Ni2RhIn (F-43m) / r2SCAN / calculated density 10.12 g/cm³ / energy relative to competing phases 194 meV/atom / E$_{coh}$ per atom 4.35 eV/atom / density of states at the Fermi energy 0.76 per eV per atom